Computed values

According to r2SCAN+rVV10//rev-vdW-DF2, cyclo[C(CHC)CHCHCHCHCH]* + O* → cyclo[C(CC)CHCHCHCHCH]* + OH* on Ru(10-15) (remark: the same calculation in rev-vdW-DF2 missed its lab check) has a barrier height from the separately adsorbed reactants of 1.78 eV. According to optB88-vdW//rev-vdW-DF2, the surface step NH2* + O* → NH* + OH* on the (110) face of molybdenum (remark: the same calculation in rev-vdW-DF2 missed its lab check) has a barrier height from the separately adsorbed reactants of 1.07 eV.